Compound; Space group; System; Method; Workfunction [eV]
CdSnAsP (10-11) surface; R3m; terminated by As over Sn; r2SCAN+rVV10; 5.45